DFT (PBEsol) run on silicon (100)-(2×1) surface with one OH group and one hydrogen atom per dimer and the groups lined up on one side of the row, band of the rock of CH3 bonded to Si (mixed with the antisymmetric Si-C stretch of CH3 bonded to Si; the 3rd highest in wavenumber of 3 such; 3 modes per cell) at the reacting site after the step O-H* + SiMe3(NMe2) → O-SiMe3* + HNMe2, 1.2 nm² cell (remark: not checked against measurements; the product may have lower forms) finished: infrared band strength per cell for out-of-plane polarisation = 0.1 km/mol
rev-vdW-DF2 run on α-cristobalite SiO2(101) with 4.9 single silanols per nm², band of the antisymmetric Si-O stretch of O bonded to two Si (one mode per cell) at the reacting site after the step O-H* + SiH2I2 → O-SiH2I* + HI, 1.6 nm² cell (remark: not checked against measurements; the product may have lower forms) finished: infrared band strength per cell for out-of-plane polarisation = 290 km/mol